First-principles data

| Crystal | Case | Theory | Remark | Stable charge state at the VBM of Al0.25Ga0.75N [e] | Stable charge state for the Fermi level at the Al0.25Ga0.75N conduction band minimum [e] |
|---|---|---|---|---|---|
| N vacancy with added H near the interface of Si3N4 on the polar faces of Al0.25Ga0.75N | amorphous Si3N4 on Al0.25Ga0.75N(000-1) (N face), interface no. 2, 1.4 Å from the interface into the Si3N4 | HISS | one site in one model; shallow levels aren't counted; the passivant doesn't stay bonded at the defect; its depth differs with its charge | 2 | 0.00 |
| O vacancy near the SiO2/Al0.25Ga0.75N interface, polar faces of Al0.25Ga0.75N | a-SiO2, 5.6 Å from interface 1 on metal-polar Al0.25Ga0.75N(0001), site with 2 Si neighbours | TASK | one site in one model; shallow levels aren't counted | 2 | 0.00 |
| Si on Ga's site with added H near the interface of Al2O3 on Al0.25Ga0.75N(0001) | 3.4 Å deep in Al0.25Ga0.75N, interface 1, Ga-face (0001) Al0.25Ga0.75N/Al2O3 | HISS | one site in one model; shallow levels aren't counted; the passivant doesn't stay bonded at the defect | 2 | 0.00 |